Simulation summary

At the DFT (PBEsol) level, the (001) surface of BiAsS3 (space group Pnma) (19.5 Å film) shows a surface energy of 0.17 J/m2.
According to EAM (force field), Co2Ni3Cu (space group P-3m1) has a bulk modulus of 172 GPa.
According to HSE06 hybrid DFT, substitutional cobalt on the palladium site (4-fold site) in Y-Pd-Al compound YPd3Al2 (space group No. 194) (1/24 substitution) has a density of states within about 0.4 eV of the Fermi level of 0.328 states/eV per atom.
At the r2SCAN meta-GGA level, BaMg5Ni2 (space group C2/m) shows a lattice constant a of 9.143 Å, a lattice constant b of 10.41 Å, a lattice constant c of 4.271 Å, a density of 3.474 g/cm³, a mean distance to the nearest neighbour of 2.731 Å and a mean distance from Ba to its 20 nearest neighbours of 3.775 Å.
According to HSE12s, a (010) slab of Fe-Ir compound FeIr5 (space group No. 8) (5.4 Å slab) (remark: doubtful) has a work function of 4.94 eV.
At the r2SCAN meta-GGA level, the (001) surface of FeB4 (space group Pnnm) (7.5 Å film) shows a work function of 5.26 eV.
According to DFT (PBEsol), a neutral In-on-Al antisite (site 1 of 3) in In3GaAl3P7 (space group Imm2) (28-atom cell, from the pure elements) has a defect formation energy of 0.73 eV.
At the DFT (PBEsol) level, substitutional tungsten on the molybdenum site (site 2 of 3) in titanium molybdenum gallium carbide TiMo3Ga2C2 (space group No. 156) (1/12 substitution) shows a substitution energy of 0.36 eV.
According to r2SCAN meta-GGA, PbSn4SeTe4(100) (space group No. 139) (8.8 Å slab) has an ionization energy of 4.58 eV.
At the DFT (PBEsol) level, the hafnium niobium titanium carbide HfNbTi3C5 (space group No. 107) shows a volume of 10.6 Å³/atom.
According to MACE-MPA-0+D3(BJ) (machine-learned potential), CaB2SiO6 (space group No. 148) has a bulk modulus of 151 GPa.
According to RS-DDH, Sb substituting for Ti in Zr2TiSiO8 (space group Cmm2) (1 in 4) has a theoretical widest gap near the Fermi level of 2.264 eV, a theoretical gap between filled and empty levels of 2.264 eV, a net spin moment of the cell of 1 μB and a largest spin moment on one atom of 0.670 μB.